Calculated properties

1. a-SiO₂ surface at a coverage of 4.1 OH/nm², band of the O-H stretch of hydrogen-bonded OH bonded to Si (one mode per cell) at the reacting site after the step O-H* + SiPh(OMe)3 → O-SiPh(OMe)2* + MeOH, 1.5 nm² cell: rev-vdW-DF2 (remark: not checked against measurements; one small patch, and a learned potential made the glass; the product may have lower forms) out-of-plane IR intensity per cell 210 km/mol
2. a-In–Ga–Zn–O with cation ratio In:Ga:Zn = 2:2:1, In atom (bonded to 5 O; 2.78 Å from the defect) at interstitial H (charge -1; as a hydroxyl; nearest metals Zn at 2.6 Å, In at 2.7 Å, In at 2.8 Å, In at 3.0 Å and Ga at 3.2 Å): r2SCAN (remark: not checked against measurements; a learned potential made the glass; metals trap two of the electrons, and in HSE06 such forms are almost never as stable as charge +1; includes a lasting rearrangement of the glass; without the cell's charged background, about 0.2 eV higher per unit of positive charge; with the core hole its sign may differ) initial-state In 1s core-level binding energy shift relative to the In average in the defect-free film 0.06 eV, initial-state In 1s core-level shift (CLS) from the same atom's binding energy in the pristine structure 0.02 eV